Calculated properties

Crystal	Space group	Case	Theory	Remark	Result
AuSn₂Sb	R3m	(112̄0)-oriented surface, 4.1-Å-thick slab	DFT-PBEsol	-	density of states within about 0.2 eV of the Fermi level 0.512 states/eV per atom
CaRhSiN	P4/nmm	(100)-oriented surface, 3.9-Å-thick slab	DFT-PBEsol	doubtful	density of states within about 0.2 eV of the Fermi level 0.159 states/eV per atom
MgScGa	P63/mmc	(10-10) surface, 8.2 Å film	HSE12s	-	density of states within about 0.2 eV of the Fermi level 0.829 states/eV per atom
PtNi₆Zn₂	C2/m	-	DFT-r2SCAN	-	density of states within about 0.2 eV of the Fermi level 0.843 states/eV per atom; spin polarisation near the Fermi level -54.23 %; largest spin moment on one atom 0.625 μB
Be₂Ru	P6₃/mmc	(101̄0)-oriented surface, 3.7-Å-thick slab	DFT (LDA)	-	density of states within about 0.2 eV of the Fermi level 0.664 states/eV per atom
SrIr2Si2	P4/nmm	(100) surface, 4.1 Å film	DFT-HSE06	doubtful	density of states within about 0.2 eV of the Fermi level 0.282 states/eV per atom
TiCoNi2Si2	P21/m	(100) surface, 11.4 Å film	DFT (LDA)	-	density of states within about 0.2 eV of the Fermi level 0.798 states/eV per atom
Y₃PdAg₂	P3̄m1	(112̄0)-oriented surface, 5.0-Å-thick slab	DFT-PBEsol	doubtful	density of states within about 0.2 eV of the Fermi level 1.044 states/eV per atom
CeCoSb2	P4/nmm	(100) surface, 8.6 Å film	DFT (LDA)	-	density of states within about 0.2 eV of the Fermi level 1.266 states/eV per atom; largest spin moment on one atom 0.000 μB
GdPtP	-	slab cut parallel to the (112̄0) plane, roughly 10 Å in thickness, outermost Gd sites occupied by La	DFT-PBEsol	-	density of states within about 0.2 eV of the Fermi level 0.380 states/eV per atom; spin polarisation near the Fermi level -3.42 %; largest spin moment on one atom 6.782 μB
LaAu₂	Imma	(110)-oriented surface, 9.8-Å-thick slab	DFT-r2SCAN	-	density of states within about 0.2 eV of the Fermi level 0.700 states/eV per atom
Zr2Al3	P4/m	-	DFT-r2SCAN	-	density of states within about 0.2 eV of the Fermi level 0.483 states/eV per atom
Mg₄IrCu	P4/mmm	(101)-oriented surface, 9.1-Å-thick slab	DFT-HSE06	-	density of states within about 0.2 eV of the Fermi level 0.262 states/eV per atom
ErRu2Si2	I4/mmm	(100) surface, 4.1 Å film	DFT-PBEsol	-	density of states within about 0.2 eV of the Fermi level 1.889 states/eV per atom; spin polarisation near the Fermi level -57.86 %; largest spin moment on one atom 2.485 μB
Y₂PdAg	P4/mmm	-	r2SCAN+rVV10	-	density of states within about 0.2 eV of the Fermi level 0.715 states/eV per atom; mean Fermi velocity 5.234 10⁵ m/s
Mg₅La₂Y	I4/mmm	(110)-oriented surface, 12.9-Å-thick slab	DFT-PBEsol	-	density of states within about 0.2 eV of the Fermi level 1.040 states/eV per atom
Hf₂ZnSi	-	slab cut parallel to the (010) plane, around 9 Å in thickness, indices relative to the ordered structure's axes	HSE03	-	density of states within about 0.2 eV of the Fermi level 0.692 states/eV per atom
AuCu2Zn	I-4m2	(100) surface, 3.8 Å film	HSEsol	-	density of states within about 0.2 eV of the Fermi level 0.249 states/eV per atom
Hf2NbC3	P-3m1	(10-10) surface, 5.6 Å film	vdW-DF3-opt2	doubtful: the average over energy may be far from the value at the Fermi level itself, and can even change the other way	density of states within about 0.2 eV of the Fermi level 0.404 states/eV per atom
Sc₂RuPd	P4/mmm	(110)-oriented surface, 9.1-Å-thick slab	rev-vdW-DF2	-	density of states within about 0.2 eV of the Fermi level 0.672 states/eV per atom
ordered Ta₃W₀.₅Mo₀.₅	I4/mmm	(100)-oriented surface, 4.6-Å-thick slab	DFT-r2SCAN	doubtful	density of states within about 0.2 eV of the Fermi level 1.447 states/eV per atom
MnFe₂Ni	P6̄m2	(112̄0)-oriented surface, 6.1-Å-thick slab	DFT-r2SCAN	-	density of states within about 0.2 eV of the Fermi level 0.707 states/eV per atom; spin polarisation near the Fermi level -63.08 %; largest spin moment on one atom 4.194 μB
CrIr₃	P6₃/mmc	(0001)-oriented surface, 8.5-Å-thick slab	DFT-PBEsol	doubtful	density of states within about 0.2 eV of the Fermi level 0.974 states/eV per atom
Zr₂PdAl₃	P6₃/mmc	(101̄0)-oriented surface, 13.9-Å-thick slab	DFT-r2SCAN	-	density of states within about 0.2 eV of the Fermi level 0.857 states/eV per atom
Ni2Sn3	-	(0001) film, about 11 Å thick, with Pd for the outermost Ni	HSE12	-	density of states within about 0.2 eV of the Fermi level 0.389 states/eV per atom
Hf₄InC₂Sb	P6̄m2	-	HLE17	-	density of states within about 0.2 eV of the Fermi level 0.388 states/eV per atom
Ni₂AgIn	P3̄m1	(101̄0)-oriented surface, 10.2-Å-thick slab	DFT-HSE06	-	density of states within about 0.2 eV of the Fermi level 0.333 states/eV per atom
Rh₃Ga	Pm3̄m	(111)-oriented surface, 13.1-Å-thick slab	DFT-PBEsol	-	density of states within about 0.2 eV of the Fermi level 1.297 states/eV per atom
ScPd₆Ga₂	C2/m	(010)-oriented surface, 9.0-Å-thick slab	r2SCAN+SOC	-	density of states within about 0.2 eV of the Fermi level 0.465 states/eV per atom
MgScIr₂Ga₂	-	slab cut parallel to the (112̄0) plane, roughly 9 Å in thickness, outermost Ga sites occupied by Ge	DFT-r2SCAN	doubtful	density of states within about 0.2 eV of the Fermi level 0.421 states/eV per atom
Sr₂Ag	Pnma	(100)-oriented surface, 8.8-Å-thick slab	rev-vdW-DF2	-	density of states within about 0.2 eV of the Fermi level 0.751 states/eV per atom
Ba₂InTe₄	P2₁/m	(001)-oriented surface, 9.3-Å-thick slab	DFT-PBEsol	-	density of states within about 0.2 eV of the Fermi level 0.075 states/eV per atom